First-principles data

- Sn4SbAs2 (I-42m): HSE12 average DOS within approximately ±0.4 eV of the Fermi level 0.261 states/eV per atom
- TiSmGe (I4/mmm, #139): PBEsol average DOS within approximately ±0.2 eV of the Fermi level 3.571 states/eV per atom, spin polarization ratio near the Fermi energy 78.91 %, largest atomic spin magnetic moment 5.649 μ_B
- ZnCuLa2Si2 (P-6m2, #187), neutral v_La defect, 24-atom supercell: HSE06 average DOS within approximately ±0.4 eV of the Fermi level 0.394 states/eV per atom
- Zn4WHf (F-43m, #216): LDA (remark: doubtful: the average over energy may be far from the value at the Fermi level itself, and can even change the other way) average DOS within approximately ±0.4 eV of the Fermi level 0.652 states/eV per atom
- Ni2Fe2Mn (0001) surface (R-3m, #166), t_film = 8.0 Å: PET-OMat-S (machine-learned potential) surface energy 2.33 J/m^2
- Cu4Ca3 (R-3, #148), Fe_Cu defect (site 1 of 3), 1/16 substitution: r2SCAN average DOS within approximately ±0.4 eV of the Fermi level 0.434 states/eV per atom, spin polarization ratio near the Fermi energy -2.90 %, total spin moment ms of the cell 2.071 μ_B, largest atomic spin magnetic moment 2.801 μ_B
- Y3Rh2NiIn3 (P-62m): r2SCAN+rVV10 (remark: doubtful: it includes the strain energy of another functional's geometry) E_form -0.77 eV atom⁻¹
- Ga2In2Te3S3 (Cm, #8): r2SCAN+D3(BJ) E_onset (α = 10 μm⁻¹) 1.995 eV, reflectance R at λ = 589 nm 31.57 %, index of refraction n for 589 nm light 3.463, absorption index k at 589 nm 0.569, index of refraction n for 193 nm light 1.785
- Al5Ga3Sb8 (R3m, #160), neutral Sb_i defect, 48-atom supercell: HSE06 calculated E_gap (HOMO-LUMO) 0.000 eV
- InAu4Sc2Mg (R-3m, #166): AM05 (remark: doubtful: it includes the strain energy of another functional's geometry) E_form -0.73 eV atom⁻¹
- InTlCl6 (C2, #5): rev-vdW-DF2 effective mass of electrons 0.66 m_e
- V2SiO5 (I4_1/amd, #141), Cd_V defect, 1/8 substitution: PBEsol substitutional energy 2.40 eV
- Cs2KIrF6 (Fm-3m), (110) surface, 6.4 Å film: HSE06 ionization energy 4.79 eV
- Au5Ni (C2/m, #12): HSEsol average DOS within approximately ±0.2 eV of the Fermi level 0.300 states/eV per atom
- TiZr2Hf4N7 (R3m, #160), C_N defect (site 4 of 7), 14.3% C-doped: LDA average DOS within approximately ±0.4 eV of the Fermi level 0.312 states/eV per atom
- Bi4Mn4CaBa (Pm, #6): HSE06 (remark: not the ground state; doubtful: it relaxed to a cell whose proportions differ from the given one's by over 8%) E_form -0.42 eV atom⁻¹